Calculated properties

compound & space group & method & total magnetic moment per atom [μ_B/atom] \\
\hline
Ga$_{18}$PtNi$_{8}$S$_{36}$ & C2/m, monoclinic & r²SCAN+rVV10 & 0.0 \\
Ti$_{3}$AlN$_{2}$ MAX phase & - & r2SCAN meta-GGA & 0.0 \\
LaBiIn2S6 & Pmn21 & r²SCAN+rVV10 & 0.0 \\
InBa$_{3}$S$_{4}$Cl & I4/mcm, tetragonal & r²SCAN+rVV10 & 0.0 \\